Calculated properties

Y4AsPS2 (space group P2/m) by r2SCAN → imaginary part of the interband dielectric function at 0.5 eV 4.3, imaginary part of the interband dielectric function at 0.75 eV 2.7, imaginary part of the interband dielectric function at 1 eV 1.5, imaginary part of the interband dielectric function at 1.25 eV 0.82, imaginary part of the interband dielectric function at 1.5 eV 0.51, imaginary part of the interband dielectric function at 2 eV 0.49
La3Ir2Ge7 (space group Cmmm) by r2SCAN → imaginary part of the interband dielectric function at 3 eV 14, imaginary part of the interband dielectric function at 5 eV 9.4
Ta5Nb4Pd (space group P4/mmm) by r2SCAN → imaginary part of the interband dielectric function at 0.5 eV 110, imaginary part of the interband dielectric function at 0.75 eV 64, imaginary part of the interband dielectric function at 1 eV 43, imaginary part of the interband dielectric function at 1.25 eV 37, imaginary part of the interband dielectric function at 1.5 eV 23, imaginary part of the interband dielectric function at 2 eV 18
NiCuSi (space group P2_1/m) by r2SCAN → imaginary part of the interband dielectric function at 3 eV 10, imaginary part of the interband dielectric function at 5 eV 9.2
Pd2Pt9In (space group P4/mmm) by r2SCAN → imaginary part of the interband dielectric function at 0.5 eV 155, imaginary part of the interband dielectric function at 0.75 eV 100, imaginary part of the interband dielectric function at 1 eV 64, imaginary part of the interband dielectric function at 1.25 eV 45, imaginary part of the interband dielectric function at 1.5 eV 34, imaginary part of the interband dielectric function at 2 eV 21
YAg4 (space group I4/m) by r2SCAN → imaginary part of the interband dielectric function at 0.5 eV 15, imaginary part of the interband dielectric function at 0.75 eV 18, imaginary part of the interband dielectric function at 1 eV 31, imaginary part of the interband dielectric function at 1.25 eV 35, imaginary part of the interband dielectric function at 1.5 eV 33, imaginary part of the interband dielectric function at 2 eV 20
Pd3PtAs2 (space group Cmc2_1) by r2SCAN → imaginary part of the interband dielectric function at 3 eV 11, imaginary part of the interband dielectric function at 5 eV 7.1
NiCu15 (space group P-6m2) by r2SCAN → imaginary part of the interband dielectric function at 0.5 eV 59, imaginary part of the interband dielectric function at 0.75 eV 22, imaginary part of the interband dielectric function at 1 eV 18, imaginary part of the interband dielectric function at 1.25 eV 13, imaginary part of the interband dielectric function at 1.5 eV 11, imaginary part of the interband dielectric function at 2 eV 13
TiNi6Zn (space group P4/mmm) by r2SCAN → imaginary part of the interband dielectric function at 0.5 eV 28, imaginary part of the interband dielectric function at 0.75 eV 49, imaginary part of the interband dielectric function at 1 eV 46, imaginary part of the interband dielectric function at 1.25 eV 52, imaginary part of the interband dielectric function at 1.5 eV 57, imaginary part of the interband dielectric function at 2 eV 37
ZrNbW4 (space group F-43m) by r2SCAN → imaginary part of the interband dielectric function at 3 eV 25, imaginary part of the interband dielectric function at 5 eV 15
Ac2IrBr (space group R-3m) by r2SCAN+rVV10 → imaginary part of the interband dielectric function at 0.5 eV 43, imaginary part of the interband dielectric function at 0.75 eV 28, imaginary part of the interband dielectric function at 1 eV 15, imaginary part of the interband dielectric function at 1.25 eV 8.4, imaginary part of the interband dielectric function at 1.5 eV 5.3, imaginary part of the interband dielectric function at 2 eV 4.5
Zr3Ti2Zn3 (space group Immm) by r2SCAN → imaginary part of the interband dielectric function at 0.5 eV 42, imaginary part of the interband dielectric function at 0.75 eV 42, imaginary part of the interband dielectric function at 1 eV 38, imaginary part of the interband dielectric function at 1.25 eV 33, imaginary part of the interband dielectric function at 1.5 eV 27, imaginary part of the interband dielectric function at 2 eV 22